At the mBJ level, neutral O_i in Ca2SiS4 [No. 40] (28-site supercell) shows a computed largest Eg near the Fermi energy of 3.556 eV and a computed HOMO-LUMO gap of 3.556 eV.
At the HSE level, Ba_Rb (site 1 of 2) in Rb2InBiBr6 [No. 146] (sublattice concentration 1/6) (remark: doubtful: the cells may be in different spin or electronic states, so their differences needn't come from the stated change) shows a computed largest Eg near the Fermi energy of 1.590 eV and a computed HOMO-LUMO gap of 0.000 eV.